- rutile TiO2 with 2 Al for Ti and 1 O vacancy in 8 formula units, lowest arrangement found, (101) film strained 50% of the way to the lattice of IrO2, space group P1, the ideal rutile cell's axes: r²SCAN+rVV10 (remark: not checked against measurements) unit cell parameter a 4.561 Å, lattice constant b 4.504 Å, unit-cell dimension c 2.956 Å, cell volume divided by the number of formula units 30.35 Å^3, maximum angular distortion of the unit cell from 90° 1.7 °
- beta-Si3N4 [P63/m], Ti on Si's site next to a vacancy of N, charge -3, spin 1, on the N site with 3 Si at a mean 1.74 Å, about Cs symmetry, nucleus: Si with 4 N at 1.67 to 1.77 Å, 2.95 Å from the atom with the most spin, mean of 2 alike: DD-PBE0 on HSE06 geometries (remark: the ground state is unsure) integrated spin magnetization in the atom's Voronoi volume 0.024 electrons